monoclinic ordered RbLiZnTe0.5S1.5 (C2, No. 5) | r²SCAN (remark: doubtful) | hole effective mass (harmonic mean over directions) 0.795 m₀
rhombohedral Ba3SrO3 (R3m, No. 160) | N12 (remark: doubtful: the gap is so narrow that the bands may be inverted) | hole effective mass (harmonic mean over directions) 0.795 m₀
monoclinic BaSeP2O8 (C2/m, No. 12) | optB88-vdW (remark: doubtful) | hole effective mass (harmonic mean over directions) 2.666 m₀
trigonal Be8SeO7 (P3m1, No. 156) | r²SCAN | hole effective mass (harmonic mean over directions) 0.777 m₀ | median optical excitation energy 11.77 eV | mixing energy relative to BeO and BeSe in the P63mc structure 260.7 meV atom⁻¹
triclinic C16N8H48Br3Cl (P1, No. 1) | r²SCAN (remark: doubtful) | hole effective mass (harmonic mean over directions) 5.404 m₀
rhombohedral Ca2LuSbO6 (R-3, No. 148) | GGA-PBEsol | hole effective mass (harmonic mean over directions) 1.611 m₀ | Hill shear modulus 77.82 GPa | Young's modulus (Voigt–Reuss–Hill average) 197.4 GPa | elastic stiffness constant C11 276.8 GPa | elastic stiffness constant C12 111.6 GPa
monoclinic ZrSnPtS6 (Cm, No. 8), nanosheet, thickness of 2 layers | optB88-vdW | hole effective mass (harmonic mean over directions) 0.379 m₀
tetragonal AgBiF4 (I4_1md, No. 109) | HSE (remark: doubtful) | hole effective mass (harmonic mean over directions) 2.036 m₀
monoclinic ordered AuInTe0.25Se1.75 (Pm, No. 6) | GGA-PBEsol | hole effective mass (harmonic mean over directions) 0.450 m₀ | mixing energy relative to AuInTe2 and AuInSe2 in the I-42m structure 2.559 meV atom⁻¹
monoclinic KNa2H3Cl6 (C2/m, No. 12) | GGA-PBEsol (remark: doubtful) | hole effective mass (harmonic mean over directions) 1.407 m₀
Ag2In2Se3S (Pc) | WC (remark: doubtful: the gap is so narrow that the bands may be inverted) | hole effective mass (harmonic mean over directions) 0.131 m₀
monoclinic MgZnGeSi2O8 (Cm, No. 8) | r²SCAN (remark: doubtful) | hole effective mass (harmonic mean over directions) 2.172 m₀
rhombohedral Rb5CuSb2 (R-3m, No. 166) | GGA-PBEsol | hole effective mass (harmonic mean over directions) 1.084 m₀
monoclinic In2Ga4Te3Se3 (Cm, No. 8) | rev-vdW-DF2 | hole effective mass (harmonic mean over directions) 0.267 m₀
orthorhombic FrCs3CuBr3 (Amm2, No. 38) | GGA-PBEsol | hole effective mass (harmonic mean over directions) 1.732 m₀ | Hill shear modulus 5.06 GPa | Young's modulus (Voigt–Reuss–Hill average) 13.11 GPa | maximum zone-centre vibrational frequency of the computational cell 79.86 1/cm | mixing energy relative to Fr4CuBr3 and Cs4CuBr3 in the Cmmm structure -0.558 meV atom⁻¹ | polycrystalline Poisson's ratio ν (Hill average) 0.297
Cd2SPo (I-42d) | r²SCAN | hole effective mass (harmonic mean over directions) 0.127 m₀ | Hill shear modulus 14.02 GPa | Young's modulus (Voigt–Reuss–Hill average) 38.17 GPa | elastic stiffness constant C11 57.07 GPa | elastic stiffness constant C12 39.98 GPa | elastic stiffness constant C13 40.87 GPa
orthorhombic ordered Mg0.2Zn0.8O (Immm, No. 71) | GGA-PBEsol (remark: doubtful) | hole effective mass (harmonic mean over directions) 1.015 m₀
monoclinic ordered Y2NBr0.5Cl2.5 (Cm, No. 8) | r²SCAN | hole effective mass (harmonic mean over directions) 2.612 m₀ | mixing energy relative to Y2NCl3 and Y2NBr3 in the C2/m structure -2.456 meV atom⁻¹
SrPO3F (P21/c) | GGA-PBEsol | hole effective mass (harmonic mean over directions) 6.369 m₀ | Hill shear modulus 30.45 GPa | Young's modulus (Voigt–Reuss–Hill average) 77.07 GPa | polycrystalline Poisson's ratio ν (Hill average) 0.266 | longitudinal sound velocity vl (polycrystalline) 5.021 km/s
monoclinic BiSb3TeS5 (Pm, No. 6) | r²SCAN | hole effective mass (harmonic mean over directions) 1.129 m₀
rhombohedral Rb3Na2AuSb2 (R-3m, No. 166) | GGA-PBEsol | hole effective mass (harmonic mean over directions) 0.498 m₀ | Hill shear modulus 10.84 GPa | Young's modulus (Voigt–Reuss–Hill average) 27.37 GPa | elastic stiffness constant C11 36.96 GPa | elastic stiffness constant C12 12.32 GPa
rhombohedral Sc4Cu3AgO8 (R-3m, No. 166) | r²SCAN | hole effective mass (harmonic mean over directions) 1.005 m₀ | mixing energy relative to ScCuO2 and ScAgO2 in the R-3m structure 12.76 meV atom⁻¹
monoclinic ZnGa2Se3Te (C2, No. 5) | GGA-PBEsol | hole effective mass (harmonic mean over directions) 0.247 m₀
monoclinic SrMgC4 (C2/m, No. 12) | r²SCAN | hole effective mass (harmonic mean over directions) 1.963 m₀